According to a collision-limit estimate on ωB97M(2)//PBE0-D3(BJ), the gas-phase reaction InBr3(C2H4) → InBr3 + C2H4 (remark: not checked against measurements) has a log10 k_∞ (s⁻¹), upper bound, 200 °C of 11.4, a log10 k_∞ (s⁻¹), upper bound, 300 °C of 12.3 and a log10 k_∞ (s⁻¹), upper bound, 400 °C of 13.0.
According to r²SCAN+rVV10, the reaction SiCl3CH3(g) → SiCl2CH3* + Cl* (dissociative adsorption; SiCl2CH3 goes to the C atom and Cl to the Si atom) at an atom of a step's edge and the lower terrace's nearest (bare C and bare Si) on otherwise H-terminated 4H-SiC(0001) with bilayer steps (2.62 nm² simulation cell) has a ZPE correction to the activation barrier, relative to the adsorbed state of 0.01 eV, a ZPE correction to the apparent activation barrier, measured from the separated reactants of 0.04 eV, a ZPE(adsorbed state before reaction) − ZPE(separated reactants) of 0.03 eV and a zero-point vibrational contribution to the energy of reaction, with the separated reactants as the zero of energy and the product as the final state of 0.09 eV.
At the ωB97M-V//ωB97X-D3(BJ) level, the gas-phase dissociation Ti(OMe)3(SMe)⁺ → Ti(OMe)2(SMe)⁺ + OCH3 (remark: not checked against measurements) shows a dissociation energy at 0 K of 3.01 eV.
According to LAK + Landauer transport, Sc solutes at the symmetric Σ7 (21-30)[0001] tilt boundary in hcp Ru (solute in place of Ru, solute density per area 3.28 nm⁻²) (remark: the same calculation in r2SCAN missed its lab check on pure metals' clean boundaries; may not be converged) has an additional specific resistance due to the solute of 0.266 fΩ m², an areal resistance of 0.844 fΩ m², a mean electron reflection probability of 55.3 % and an areal Landauer conductance of 0.6549 ×10¹⁵ S/m².